crystal & system & theory & shortest distance from the molecule's C to the surface's Ti [Å] & height of the precursor's Ru above the undisturbed layer's top heavy atom [Å] & net Bader charge of the adsorbed molecule [e] \\
\hline
bare TiN(100) & bis(ethylcyclopentadienyl)ruthenium adsorbed on a full inhibitor layer of benzaldehyde (bound by benzaldehyde → benzaldehyde*; 2.2 per nm²), less one molecule per cell,, 1.78 nm² cell & r2SCAN+rVV10 & 2.74 & 0.9 & 0.00 \\